orthorhombic Sc3Ga2Al3As8 (Cmm2) by PET-OMAD-S (machine-learned potential) → heat of formation -0.51 eV atom⁻¹
trigonal Sn4Cd2STe5 (P3m1) by DFT (PBEsol) → heat of formation -0.29 eV atom⁻¹